Computed values

Calculations on amorphous germanium-arsenic-tellurium-selenium (16 at.% Ge, 36 at.% As, 10.6 at.% Te and 37.4 at.% Se) with HSE (remark: a learned potential made the glass) yield a theoretical band gap excluding tail states of 1.855 eV.
Calculations on amorphous Ge33Si18Ga7Se42 with r2SCAN+D3 (remark: a learned potential made the glass) yield a theoretical band gap excluding tail states of 1.485 eV.
Calculations on amorphous Ge22Ga13Si9Se56 with HSE (remark: a learned potential made the glass) yield a theoretical band gap excluding tail states of 2.315 eV.
With HSE, we obtain for amorphous Ge32As23Se45 (remark: a learned potential made the glass) a theoretical band gap excluding tail states of 1.804 eV.
With HSE, we obtain for amorphous germanium-tellurium-selenium (39 at.% Ge, 30.5 at.% Te and 30.5 at.% Se) (remark: a learned potential made the glass) a theoretical band gap excluding tail states of 1.513 eV.
With r2SCAN+D3, we obtain for amorphous germanium-antimony-tellurium-sulfur (17 at.% Ge, 20 at.% Sb, 54.8 at.% Te and 8.2 at.% S) (remark: a learned potential made the glass) a theoretical band gap excluding tail states of 1.020 eV.